First-principles data

Formula, Symmetry, Case, Theory, Remark, Result
Tl2LiTiCl6, No. 164, -, SevenNet-0 (machine-learned potential), -, volume 27.6 Å³/atom
Ir5Al, P4/mmm, -, DFT (LDA), doubtful: the cell is unstable against strain in DFT, elastic constant C11 249.6 GPa; elastic constant C12 406.0 GPa; elastic constant C13 247.8 GPa; elastic constant C33 523.8 GPa; elastic constant C44 116.3 GPa
RhNiCu3Al5, P4mm, -1% biaxial strain in the (100) plane, HSEsol, -, volume 12.5 Å³/atom
V2MoSn, No. 40, -0.75% biaxial strain in the (010) plane, DFT-r2SCAN, -, "energy relative to the unstrained cell 1.774 meV/atom; mean in-plane stress, positive in tension -2.330 GPa"
CdIn2SnAs3P, No. 8, Cm order with 50% unlike pairs, DFT-PBEsol, -, energy relative to the Cm order with 67% unlike pairs 10.54 meV/atom
gold(III) chloride, No. 14, +2.25% biaxial strain in the (001) plane, PET-MAD-S 1.6+D3(BJ) (machine-learned potential), -, "energy relative to the unstrained cell 1.201 meV/atom; mean in-plane stress, positive in tension 0.297 GPa"
C14H14N4O4, No. 2, at 1 GPa, PET-MAD-S 1.6+D3(BJ) (machine-learned potential), without LO-TO splitting, highest zone-center phonon 3227 cm-1
Sc2LiCu2, No. 139, -, MACE-MPA-0 (machine-learned potential), -, shear modulus (Hill average) 30.67 GPa; Young's modulus (Hill average) 77.59 GPa; elastic constant C11 89.62 GPa; elastic constant C12 46.02 GPa; elastic constant C13 39.99 GPa; elastic constant C33 69.68 GPa
BaCu2Sn2, No. 129, -, DFT-r2SCAN, -, density 7.072 g/cm³; mean distance to the nearest neighbour 2.858 Å; lattice constant a 4.654 Å; lattice constant c 10.88 Å; mean distance from the Sn site to its first shell of neighbours 2.699 Å
HfSn2S5Se, Cm, at 0.5 GPa, rev-vdW-DF2, -, calculated band gap 0.44 eV
Ni7Zn3, No. 12, -, DFT-r2SCAN, -, magnetic moment 0.24 μB/atom
PdPtB, No. 10, -, DFT-PBEsol, -, volume 12.6 Å³/atom
Ca2Co3Cd, No. 166, -, DFT-PBEsol, without LO-TO splitting, highest zone-center phonon 231 cm-1
SrY4Se5, No. 166, +1.5% shear strain between [0001] and [1-100], MVS, -, calculated band gap 0.00 eV
LiFeBr2I2, No. 5, -, rSCAN, -, largest spin moment on one atom 3.715 μB
AuSb, P21/m, -, BLYP, -, density of states within about 0.2 eV of the Fermi level 0.432 states/eV per atom; mean Fermi velocity 10.31 10⁵ m/s